Simulation summary

At the PET-OMat-S (machine-learned potential) level, CrFe in Pmma shows a cell volume per atom of 11.0 Å³/atom.
According to DFT (PBEsol), Al$_{3}$Ga$_{2}$InN$_{6}$ in No. 156 (-2.25% biaxial strain in the (0001) plane) (remark: doubtful) has a low-frequency dielectric constant of 9.8.
According to r²SCAN+D3(BJ), ScBi3Sb2Te9 in P3m1 (-0.5% uniaxial strain along [11-20]) has a strain energy E$_{s}$ of 0.151 meV atom⁻¹ and a σ$_{uniaxial}$ (tensile > 0) of -0.278 GPa.
At the rev-vdW-DF2 level, Pt2S3Te in P-1 shows an enthalpy of formation of -0.41 eV/atom.
At the MACE-MPA-0 (machine-learned potential) level, PtCo$_{4}$Ge$_{4}$ in No. 139 shows an enthalpy of formation of 0.07 eV/atom.
According to r2SCAN meta-GGA, CdLi$_{2}$Si in No. 216 has an enthalpy of formation of -0.25 eV/atom.
According to r²SCAN+D3(BJ), C$_{5}$H$_{4}$F$_{2}$OS$_{2}$ in No. 15 (+1% biaxial strain in the (100) plane) has a cell volume per atom of 13.0 Å³/atom.
At the PBEsol+SOC level, Co2Ag3Al3 in P4/mmm (at 2.5 GPa) shows a net magnetization of 0.10 μ_B/atom.
At the GLLB-SC level, B$_{2}$PAs in No. 160 (+2.4% biaxial strain in the (10-10) plane) shows a hole conductivity effective mass (directional harmonic mean) of 0.259 m₀.
According to r2SCAN meta-GGA, Ni$_{2}$LaB$_{2}$C in No. 139 has a density of states within about 0.4 eV of the Fermi energy of 0.335 states/eV per atom.
According to PET-MAD-S 1.6+D3(BJ) (machine-learned potential), GaSCl in No. 11 has a cell volume per atom of 23.9 Å³/atom.
At the rev-vdW-DF2 level, VTiZr$_{2}$S$_{8}$ in No. 164 shows a lowest zone-center optical phonon frequency (negative if imaginary) of -142.3 cm⁻¹.